DFT results

According to HSE06 on r2SCAN geometries, a Ga atom (bonded to 4 O; 3.01 Å from the defect) at interstitial H (charge +1; as a hydroxyl; nearest metals Zn at 2.5 Å, Zn at 2.5 Å, In at 2.7 Å, Ga at 3.0 Å and Ga at 3.0 Å) in amorphous InGaZnO4 quenched at 270 K/ps (remark: such values missed their lab check; a learned potential made the glass) has a quadrupole coupling C_Q of ⁷¹Ga of -7.1 MHz.